Formula, Space group, System, Method, Remark, Result
Bi2AlHf4N2, "P6_3/mmc, hexagonal", (0001) facet, r2SCAN+rVV10, -, work function 3.72 eV
MgLi6Te4, "P4_2/nmc, tetragonal", -, r²SCAN, -, formation energy -1.16 eV/atom
TaCoSr2O6, "Fm-3m, cubic", "(211) facet, nonmagnetic calculation", r²SCAN, -, surface energy 1.79 J/m2
Zr3HfLiNaN6, "P3_112, trigonal", -, PBEsol, -, calculated band gap 0.63 eV
NbCoCuIn, F-43m, -, r²SCAN, -, density 9.25 g/cm³; energy above competing phases 90 meV/atom; cohesive energy 4.37 eV/atom; states at Fermi level 0.16 per eV per atom
Sc2Be24C9N6, P-31m, -, r²SCAN, -, net magnetic moment 0.00 μB/atom
Bi2MnY, "P6_3/mmc, hexagonal", -, r²SCAN, -, formation energy -0.52 eV/atom
Bi8W44Zr8K5, "P4/mmm, tetragonal", -, r2SCAN+rVV10, -, formation energy -0.05 eV/atom
Rh2Hf5B12, "R-3m, rhombohedral", (0001) facet, RPBE, -, adsorption energy of O by RPBE 1.19 eV
wurtzite BAs, "P6_3mc, hexagonal", (10-10) facet, r2SCAN+rVV10, -, ionization energy 4.83 eV
LiBC, "P6_3/mmc, hexagonal", -, HSE06+D3, -, net magnetic moment 0.00 μB/atom
Ti9Mg6N16, "Cmcm, orthorhombic", -, HSE06, -, calculated band gap 1.02 eV
PtNi2Si6, "C2/c, monoclinic", -, r²SCAN, -, calculated band gap 0.00 eV
SrBaGe, "Pnma, orthorhombic", -, r²SCAN, -, density 4.51 g/cm³; energy above competing phases -15 meV/atom; cohesive energy 3.23 eV/atom
GaYCaSe4, "Pnma, orthorhombic", -, r2SCAN+rVV10, -, volume 28.0 Å³/atom
Dy2NaRbO4, "R-3m, rhombohedral", -, r²SCAN, 4f moments left out, net magnetic moment 0.00 μB/atom
IrGa24B7N32, "P1, triclinic", -, HSE06, -, formation energy -0.46 eV/atom
Sc6C4O, C2/m, (130) surface, r²SCAN, -, surface energy 1.56 J/m2
TlGaTe2, C2/c, carriers: holes, HSE06, -, "hole mass in HSE06, in the lightest direction 0.20 mₑ; hole mass in HSE06, in the heaviest direction 0.48 mₑ; assured density-of-states mass of the holes in HSE06 0.32 mₑ; complexity factor of the holes in HSE06 1.0; assured complexity factor of the holes in HSE06 1.0; least vertical distance from the holes' band to the next, near its edge, in HSE06 0.33 eV"
Ga2CaO4, "Fd-3m, cubic", (100) facet, r²SCAN, -, surface energy 0.72 J/m2
Be2B2PN5, C2, -, DD-r2SCANH, -, calculated band gap 5.81 eV
CaYSc4O8, Pmn21, -, r²SCAN, -, net magnetic moment 0.00 μB/atom
AlTc16Mo8Si7H, "Cm, monoclinic", nonmagnetic calculation, r²SCAN, -, calculated band gap 0.00 eV
Sc6B8NF, "R3m, rhombohedral", -, r²SCAN, -, volume 10.6 Å³/atom